First-principles data

Formula; Symmetry; System; Theory; Remark; Result
β-Si3N4(0001) with 6.0 × 10¹⁴ NH2/cm² and 6.0 × 10¹⁴ NH/cm²; -; etch step (*N)2(*NH)Si(CF3) + HCl(g) → (*N)2(*NH)SiCl + CHF3(g) (HCl replacing CF3), 1.50 nm² cell; rev-vdW-DF2//r2SCAN+rVV10; "not checked against measurements; a proton is already shared or passed in the adsorbed state"; pre-reaction adsorption energy (negative = favorable) -0.99 eV
diamond-cubic germanium; Fd-3m, no. 227; N–Si complex (N_{Ge}–Si_{Ge}), at the measured lattice, charge 0, spin 1/2, about Cs symmetry, nucleus: Ge with 4 Ge at 2.45 Å, 4.0 Å from the atom with the most spin, mean of 2 alike; PBEsol on HSE06 geometries; the isotropic part lacks core polarization; "a_iso(⁷³Ge) -9.34 MHz; ⁷³Ge anisotropic hf coupling A_aniso (A∥ = A_iso + 2A_aniso) -1.71 MHz"
amorphous Ga-Zn-O with Ga:Zn = 1:2; -; "O atom (bonded to 2 Ga and 1 Zn; 3.69 Å from the defect) at an O vacancy holding one H (charge -1; as H on metal; the missing O was bonded to 4 Zn; nearest metals Zn at 1.8 Å, Zn at 1.8 Å, Zn at 2.0 Å, Zn at 2.2 Å and Ga at 3.1 Å)"; r2SCAN meta-GGA; "such values missed their lab check; a learned potential made the glass; it may ionize in a larger cell; metals trap two of the electrons, and in HSE06 such forms are almost never as stable as charge +1"; "C_Q (e²qQ/h) of ¹⁷O 5.11 MHz; asymmetry parameter of the nuclear quadrupole interaction 0.34"
cubic carbon; Fd-3m, no. 227; nitrogen–vacancy centre (N_{C}–V_{C}), charge -2, nearly C3v symmetry; RPBE at r2SCAN's lattice; -; average distance between the defect N atom and 3 neighboring C atoms 1.474 Å
amorphous multicomponent oxide with In, Ga and Zn cations in a mole ratio of 2:3:1; -; Ga atom (bonded to 4 O at 1.82 to 1.89 Å), defect-free, quenched sample 6; LAK on r2SCAN geometries; "such values missed their lab check; a learned potential made the glass"; ⁷¹Ga quadrupolar coupling constant C_Q 8.7 MHz
cubic yttrium oxide; -; Al–Si complex (Al_{Y}–Si_{Y}), charge 0, spin 1/2, on the Y site with 6 O at a mean 2.28 Å and the Y site with 6 O at a mean 2.28 Å, about C1 symmetry, nucleus: O with 4 Y at 2.22 to 2.37 Å, 2.37 Å from the atom with the most spin; HSE06 hybrid DFT; this charge is never the stable one; "isotropic ¹⁷O HFCC -16.8 MHz; anisotropic ¹⁷O hyperfine coupling constant b (A∥ = a + 2b) -3.00 MHz; ¹⁷O nuclear quadrupole coupling e²Qq/h -0.94 MHz; nuclear quadrupole coupling asymmetry η 0.43; atomic spin population (Voronoi partitioning) 0.059 electrons; local s-channel spin population (PAW-sphere projection) 0.002 electrons"
zinc at a Σ19 [1-10](116) symmetrical tilt grain boundary in body-centered cubic molybdenum; -; substituting for Mo, 3.27 solute atoms per nm²; PBEsol + Landauer transport; "the same calculation in r2SCAN missed its lab check on pure metals' clean boundaries; the solute changed the boundary's structure; may not be converged; the boundary changed form in its last relaxation"; "solute-induced increase in specific grain boundary resistance -0.060 fΩ m²; RA product 0.759 fΩ m²; mean electron reflection probability 49.2 %; Landauer G/A 0.6478 ×10¹⁵ S/m²"
amorphous In-Ga-O with In:Ga = 3:1; -; "O atom (bonded to 4 In; 3.70 Å from the defect) at an O vacancy holding two H (charge +2; as one H on metal and a hydroxyl; the missing O was bonded to 4 In; nearest metals In at 2.2 Å, In at 2.2 Å, In at 2.2 Å, In at 2.7 Å and In at 3.8 Å)"; HSE06 on r2SCAN geometries; "such values missed their lab check; a learned potential made the glass"; C_Q (e²qQ/h) of ¹⁷O 1.93 MHz
Al0.25Ga0.75N with Si3N4 films on its polar faces; -; "N atom (bonded to 4 Si at 1.82 to 1.99 Å; 4.8 Å from the defect's centre; 3.6 Å into the amorphous Si3N4 from the interface at the metal face (0001) of Al0.25Ga0.75N) at an N vacancy (charge +3; 1.2 Å into the amorphous Si3N4 from the interface at the metal face (0001) of Al0.25Ga0.75N) in a stack"; r2SCAN ΔSCF on HSE06 geometries; "atoms' shifts narrowly missed their lab check; one small model of the interface"; change in the same atom's N 1s binding energy on introducing the defect 2.20 eV
clean (110) surface of tantalum; -; "C atom (in C2H5; bonded to 3 H and C, and to Ta of the surface) of reacted ZnEt2 (split into C2H5Zn (on Ta) and C2H5 (on Ta)), coverage 0.81 per nm²"; r2SCAN ΔSCF on r2SCAN+rVV10 geometries; "its lab check passed, but had no case like this; other products may be lower"; C 1s BE (vs. E_F, one-point calibration to experiment) 284.97 eV
NaCl; Fm-3m; in tension along [100], other stresses relaxed; RPBE; past the first instability in r2SCAN; "true tensile stress σ at ε = 14.4% 1.62 GPa; true tensile stress σ at ε = 15% 1.61 GPa; true tensile stress σ at ε = 17.5% 1.58 GPa"
monoclinic Ni3Sn4; C2/m, no. 12; Ni3Sn4-type structure, axes b < c < a, β = 105°, in shear on (001) along [010], other stresses relaxed; r2SCAN meta-GGA; -; "interatomic distance of the Ni-Ni neighbours stretched most by the load at 16.3% strain in shear 2.959 Å; interatomic distance of the Ni-Ni neighbours stretched most by the load at 17% strain in shear 2.989 Å; interatomic distance of the Ni-Ni neighbours stretched most by the load at 17.5% strain in shear 3.043 Å; interatomic distance of the Ni-Ni neighbours stretched most by the load at 17.9% strain in shear 3.112 Å; interatomic distance of the Ni-Ni neighbours stretched most by the load at 18.4% strain in shear 3.490 Å; interatomic distance of the Ni-Ni neighbours stretched most by the load at 19.2% strain in shear 3.707 Å"
fluorinated MgO(111), with 13.1 F per nm²; -; reaction MgCl* + F* + HCl(g) → MgCl2* + HF(g) at a top Mg atom (originally bonded to 3 O and 3 F), 1.22 nm² cell; rev-vdW-DF2//r2SCAN+rVV10; "not checked against measurements; a state may be metastable"; ΔE of ligand uptake 0.89 eV
SiH3 adsorbed on the Si-terminated Mo3Si(110) surface pre-covered by 17.7 F nm⁻²; -; 1.35 nm² cell; RPBE//rev-vdW-DF2; "the same calculation in rev-vdW-DF2 missed its lab check on clean surfaces; the surface itself rearranges; the layer rearranges into a higher form than its reference, and a lower one may exist"; "energy of formation from SiH4(g) and H2(g) 2.03 eV; weakening of adsorption relative to the clean surface (positive if weaker) 2.71 eV"
HfO2:Y (Pca2₁, 12.5% cation-site substitution, 3.12% of O sites vacant for charge balance); -; (111) film at -2% biaxial strain, one quasi-random Hf28Y4O62 cell; DFT-LDA; not checked against measurements; "ε_r^S (static, mean) 21.2; ε_zz^S (static, z along the film normal) 22.0; direction-averaged optical permittivity 5.01; static relative permittivity ε_r along the long axis a at constant strain 18.8; ε_b at fixed strain (static) 22.1; static dielectric constant along the polar c axis at fixed strain 22.7"
α-AlF3(01-12) at its sixfold-coordinated site; -; reaction Al* + 3 F* + C2H6(g) → Al vacancy + AlF2(C2H5)(g) + HF(g) at a top Al atom (originally bonded to 6 F), 1.92 nm² cell; HSE06-D3(BJ)//r2SCAN+rVV10; r2SCAN+rVV10 missed its lab check on which materials etch; energy of the overall reaction per atom removed 7.03 eV
wurtzite aluminum nitride; -; Zn–vacancy complex (Zn_{Al}–V_{Al}), charge 0, spin 1, about Cs symmetry, nucleus: N with 3 Al at 1.89 Å, with the most spin; r2SCAN on HSE06 geometries; "the ground state is unsure; may be spin-contaminated"; "¹⁴N nuclear quadrupole coupling constant 5.63 MHz; atomic spin population (Voronoi partitioning) 0.837 electrons"
gas-phase reaction of Ta((CH3)3CN)(N(CH3)2)3 with Si2H6 giving Ta((CH3)3CN)(N(CH3)2)2(SiH3) and SiH3N(CH3)2; -; -; ωB97M-V//ωB97X-D3(BJ); not checked against measurements; "Gibbs free energy of reaction at 100 °C and 1 bar 13.9 kJ/mol; Gibbs free energy of reaction at 200 °C and 1 bar 10.6 kJ/mol; Gibbs free energy of reaction at 300 °C and 1 bar 7.4 kJ/mol; Gibbs free energy of reaction at 400 °C and 1 bar 4.3 kJ/mol"
the aqueous cleavage of the Si-O bond of Si(OH)2F-OSiH3 (a cluster model of SiO2) by water; -; 6 further explicit waters, in pure water, associative path; ωB97M-V/SMD//B3LYP-D4; this method missed its lab check; "third-intermediate (adduct) electronic energy relative to the reactants at infinite separation -20.9 kJ/mol; electronic energy of TS4 (Si–O bond cleavage) relative to the separated reactants -19.7 kJ/mol; ΔE_elec of the product complex vs. separated reactants -42.2 kJ/mol"
ligand-exchange pathway from Al(C2H5)2F + Zn(C2H5)2 to Al(C2H5)3 + Zn(C2H5)F in the gas phase; -; -; ωB97X-D3(BJ); -; "S(products) − S(reactants) at 298 K and 1 bar -13.4 J/(mol K); change in zero-point energy on reaction -1.3 kJ/mol"
galena (PbS); Fm-3m; Sc on Pb's site, with the pure elements as reservoirs; r2SCAN+rVV10 with HSE06 band edges; not checked against measurements; "defect formation energy with E_F halfway between the VBM and CBM -3.50 eV; most stable charge state with the Fermi level at midgap 1 e"
(101) face of α-cristobalite SiO2 carrying 2.4 OTMS and 2.4 OH per nm²; -; recoil ejection of Si(CH3)3 from the surface, kick along the outward normal to the group Si(CH3)3 as a whole, which has 1 Si-O bond to the surface and whose Si lies 2.25 Å below the highest atom, 1.63 nm² cell at 0 K, one trajectory after a recoil of 9.128 eV; r2SCAN molecular dynamics; -; "potential energy gain after 11.8 fs 1.51 eV; potential energy gain after 23.8 fs 3.11 eV; potential energy gain after 37.3 fs 4.58 eV; potential energy gain after 55.3 fs 5.53 eV; potential energy gain after 74.8 fs 6.10 eV; potential energy gain after 98.8 fs 6.30 eV"
sinoite (disilicon dinitride oxide); -; O-on-N antisite (O_{N}), net spin 0 μB at charge +1 and 1 μB at charge 0; HSE06 hybrid DFT; "one charge is never the lowest (negative U); one vibration describes it poorly; such barriers missed their lab check, and real ones can be far lower"; ΔE_b for hole capture, q = 0 (classical, from potential energy curves along the configuration coordinate) 0.87 eV
cubic ordered Ga0.25Al0.75P; P-43m, no. 215; Se on the P site (Se_{P}), an ordered alloy; r2SCAN with HSE06 band edges + a hydrogenic model with r2SCAN's band mass; this method missed its lab check; "(1+/0) CTL above the VBM 2.16 eV; (1+/0) CTL below the CBM 0.15 eV"